DFT results

InMg$_{2}$SbN$_{4}$ [No. 31] was studied in r2SCAN+rVV10, where its compression modulus equals 134 GPa.